Computed values

## HfRa2Si2O8 (P4bm, #100)
DFT-r2SCAN results
volume: 15.8 Å³/atom